Computed values

Q: What does r²SCAN+rVV10 give for tetragonal (P42/nmc) HfO2 with La on 6.25% of the cation sites and compensating vacancies on 1.56% of the O sites (clamped to the polar phase's (001) plane at -3% biaxial strain, in its own lowest orientation, one quasi-random Hf30La2O63 cell) (remark: the tetragonal cell is distorted, and is tetragonal only on average)?
A: The effective coordination number of La is 8.1, the mean bond length of La is 2.433 Å, the effective coordination number of Hf is 6.7, the mean bond length of Hf is 2.115 Å, the effective coordination number of O is 3.4 and the mean bond length of O is 2.124 Å.